{"compound": "trigonal Ga6SbAs5", "space_group": "P31m", "system": "neutral interstitial Ga (Ga(i)), 36-atom cell, from the pure elements", "method": "SevenNet-0 (machine-learned potential)", "ΔEf [eV]": 1.45}
{"compound": "tetragonal BeHgS2", "space_group": "P-4m2", "system": "In atom occupying a Hg lattice site (In(Hg)), 1 in 8", "method": "DFT-HSE06", "calculated widest band gap in the vicinity of the Fermi level [eV]": 1.951, "calculated E_LUMO − E_HOMO [eV]": 0.000}
{"compound": "Fe5Ir", "space_group": "P4/mmm", "system": "(110) surface, 7.9 Å film", "method": "HISS", "electronic density of states near the Fermi level (within about 0.2 eV) [states/eV per atom]": 0.218, "degree of spin polarisation around EF [%]": 10.81, "maximum local spin moment [μB]": 3.448}
{"compound": "rhombohedral GeSb2Te4 (GST124)", "space_group": "R3m", "method": "v2-sregTM", "calculated widest band gap in the vicinity of the Fermi level [eV]": 0.280, "calculated E_LUMO − E_HOMO [eV]": 0.280}
{"compound": "monoclinic Hf3ZrO8", "space_group": "Pm", "system": "F atom occupying an O lattice site (F(O)) (site 2 of 8), 1 in 16", "method": "DFT-HSE06", "calculated widest band gap in the vicinity of the Fermi level [eV]": 4.356, "calculated E_LUMO − E_HOMO [eV]": 0.000}
{"compound": "RhPt4Al5", "space_group": "P4/m", "system": "(110) surface, 19.1 Å film", "method": "optPBE-vdW", "electronic density of states near the Fermi level (within about 0.2 eV) [states/eV per atom]": 0.377}
{"compound": "orthorhombic MgH2OCl2", "space_group": "Pnma", "system": "(001) slab, 11.3 Å film", "method": "HSE12", "IP [eV]": 6.59}
{"compound": "TiNi2Ga", "space_group": "P4/mmm", "system": "(110) surface, 4.3 Å film", "method": "DFT-r2SCAN", "mean nearest-neighbour distance [Å]": 2.424, "distance between the top and bottom atomic planes of the slab [Å]": 2.609, "minimum nearest-neighbour distance [Å]": 2.392}
{"compound": "tetragonal MgZn4S3Se2", "space_group": "I-4m2", "method": "DFT-HSE06", "cell volume per atom [Å3/atom]": 21.7}
{"compound": "LaNb2Al4", "space_group": "I4/mmm", "system": "(100) surface, 7.0 Å film", "method": "SG4", "work function φ [eV]": 4.20}
{"compound": "YFe2O6", "space_group": "P-31m", "method": "SevenNet-l3i5 (machine-learned potential)", "arithmetic mean of the Voigt and Reuss shear moduli [GPa]": 50.28, "Young's modulus (Voigt–Reuss–Hill average) [GPa]": 119.9, "elastic stiffness constant C11 [GPa]": 135.4, "elastic stiffness constant C12 [GPa]": 23.38, "elastic stiffness constant C13 [GPa]": 35.52, "elastic stiffness constant C33 [GPa]": 125.2}
{"compound": "stibnite Sb2S3", "space_group": "Pnma", "system": "Se substituting for S (3-fold site), 1 in 24", "method": "rev-vdW-DF2", "remark": "doubtful: it includes the strain energy of another functional's geometry", "energy of substitution [eV]": 0.20}
{"compound": "PdAu4Ag4", "space_group": "I4/mmm", "system": "Pt substituting for Ag, 1 in 12", "method": "r²SCAN+SOC", "electronic density of states near the Fermi level (within about 0.4 eV) [states/eV per atom]": 0.291}
{"compound": "tetragonal Cr4Sn", "space_group": "I4/m", "method": "OFR2", "electronic density of states near the Fermi level (within about 0.4 eV) [states/eV per atom]": 0.731}
{"compound": "hexagonal SrAuP", "space_group": "P-6m2", "system": "Ba atom occupying a Sr lattice site (Ba(Sr)) (site 1 of 2), 1 in 12", "method": "DFT-HSE06", "remark": "doubtful: it includes the strain energy of another functional's geometry", "energy of substitution [eV]": 0.05}
{"compound": "hexagonal Ca3AsP2", "space_group": "P-62m", "system": "neutral interstitial As (As(i)), 36-atom cell, from the pure elements", "method": "PET-OMat-S (machine-learned potential)", "ΔEf [eV]": 1.14}